DFT results

* TiSnSe4 (P2/m), 2D form, 4 layers: rVV10 average nearest-neighbour interatomic distance 2.634 angstrom, thickness excluding van der Waals radii 21.41 angstrom, mean spacing of neighbouring layers 6.070 angstrom